Calculated properties

Formula; Theory; Defect-pair relaxation volume [Å^3]
knock-on displacement of In in InAs at a strain of −2.5%; GGA-PBEsol; -18.6